DFT results

Crystal, Space group, Case, Theory, Remark, Result
LiMoN2, P63/mmc, -, DFT-r2SCAN, -, volumetric mass density 5.72 g/cm3; signed distance to the hull of all other phases (positive above) 98 meV/atom; cohesive energy per atom 4.84 eV/atom; total DOS at the Fermi energy 0.54 per eV per atom
Sr2BiF2 (101), I4/mmm, -, r2SCAN+rVV10, -, E_surf 0.62 J/m^2
CdIn2Sn, P4/mmm, (111) surface, DFT-r2SCAN, perhaps lowered by a distortion, E_surf 0.31 J/m^2
Y2WN4, Pnma, -, DFT-r2SCAN, -, volumetric mass density 6.42 g/cm3; signed distance to the hull of all other phases (positive above) -71 meV/atom; cohesive energy per atom 6.55 eV/atom